Calculated properties

When NaLuCl₄ [Pbcn] is calculated with r2SCAN+rVV10, the effective mass of electrons is 2.10 m₀.

When Zr₅Bi₃N [P6₃/mcm] is calculated with r2SCAN meta-GGA, the calculated electronic band gap is 0.0 eV.